We ran DFT-r2SCAN on Cl transport along the Σ9 (114)[1-10] symmetric tilt GB in bcc Mo (remark: this method missed its lab check) and found that its energy of the substitutional Cl above the most stable state of Cl there is 0.56 eV, its energy of the pair of substitutional Cl and a vacancy on Mo sites above the most stable state of Cl there is 1.47 eV and its energy of the Cl interstitial or interstitialcy above the most stable state of Cl there is 0.00 eV. When Cl diffusion along the coherent interface of Ir(111) with Ru(0001) (1:1 coincidence cell, rotation angle 0°, Ru strained by 0.5% and 0.5%) is calculated with RPBE (remark: the same calculation in r2SCAN missed its lab check; an idealized interface), the energy of the substitutional Cl above the most stable state of Cl there is 0.00 eV and the energy of the pair of substitutional Cl and a vacancy on Ir sites above the most stable state of Cl there is 0.40 eV. We ran DFT-r2SCAN on Cl diffusion along the coincidence interface of Cu(111) with Ta-terminated trigonal Ta2N(0001) (matched at 13:9 surface cells, rotated by 13.9°, Ta2N strained by -1.2% and -1.2%) (remark: this method missed its lab check; an idealized interface) and found that its energy of the substitutional Cl above the most stable state of Cl there is 0.51 eV and its energy of the pair of substitutional Cl and a vacancy on Cu sites above the most stable state of Cl there is 0.00 eV. When Cl diffusion along the coincidence interface of Rh(111) with two sheets of graphene (matched at 13:16 surface cells, rotated by 13.9°, graphene strained by -1.6% and -1.6%) is calculated with rev-vdW-DF2 (remark: the same calculation in r2SCAN missed its lab check; an idealized interface), the energy of the substitutional Cl above the most stable state of Cl there is 0.08 eV, the energy of the pair of substitutional Cl and a vacancy on Rh sites above the most stable state of Cl there is 0.63 eV and the energy of the Cl interstitial or interstitialcy above the most stable state of Cl there is 0.00 eV. When Cl diffusion along the coincidence interface of Cu(111) with two sheets of 2H-MoS2 (domain-matched at 19:12 surface unit cells, 6.6° twist, MoS<sub>2</sub> carrying strains of -0.2% and -0.2%) is calculated with rev-vdW-DF2 (remark: the same calculation in r2SCAN missed its lab check; an idealized interface), the energy of the substitutional Cl above the most stable state of Cl there is 0.04 eV and the energy of the pair of substitutional Cl and a vacancy on Cu sites above the most stable state of Cl there is 0.00 eV. We ran DFT-PBEsol on Cl diffusion in bulk fcc Ag (remark: the same calculation in r2SCAN missed its lab check) and found that its energy of the substitutional Cl above the most stable state of Cl there is 0.00 eV, its energy of the pair of substitutional Cl and a vacancy on Ag sites above the most stable state of Cl there is 0.57 eV and its energy of the Cl interstitial or interstitialcy above the most stable state of Cl there is 2.28 eV. When Cl diffusion along the Σ3 (112)[1-10] symmetric tilt grain boundary in bcc W is calculated with RPBE (remark: the same calculation in r2SCAN missed its lab check), the energy of the substitutional Cl above the most stable state of Cl there is 0.00 eV and the energy of the pair of substitutional Cl and a vacancy on W sites above the most stable state of Cl there is 1.35 eV.